Computed values

Within r2SCAN, intermetallic CoNiSn₂ (space group P4/mmm, no. 123) is found to have an elastic constant C13 of 113.4 GPa, an elastic constant C33 of 179.5 GPa, an elastic constant C44 of 14.30 GPa, a Drude plasma energy (mean over directions) of 4.795 eV, a Drude plasma energy (in the basal plane) of 4.993 eV and a Drude plasma energy (along c) of 4.374 eV.
Within PBEsol, the yttrium gallium nitride YGaN₂ (space group P4̄m2, no. 115) is found to have an elastic constant C13 of 120.2 GPa, an elastic constant C33 of 171.9 GPa, an elastic constant C44 of 26.47 GPa, a Poisson's ratio (Hill average) of 0.391, a longitudinal speed of sound in a polycrystal of 5.817 km/s and a transverse speed of sound in a polycrystal of 2.463 km/s.
Within PBEsol, intermetallic CaMg₂Bi₂ (space group P3̄m1, no. 164) is found to have an elastic constant C13 of 21.39 GPa, an elastic constant C33 of 62.67 GPa, an elastic constant C44 of 26.11 GPa, a Poisson's ratio (Hill average) of 0.241, a longitudinal speed of sound in a polycrystal of 3.509 km/s and a transverse speed of sound in a polycrystal of 2.051 km/s.
AlB2-type VB₂ (space group P6/mmm, no. 191) was studied in PBEsol, where its elastic constant C13 equals 134.9 GPa, its elastic constant C33 equals 510.3 GPa, its elastic constant C44 equals 242.2 GPa, its Poisson's ratio (Hill average) equals 0.168, its longitudinal speed of sound in a polycrystal equals 11.06 km/s and its transverse speed of sound in a polycrystal equals 6.987 km/s.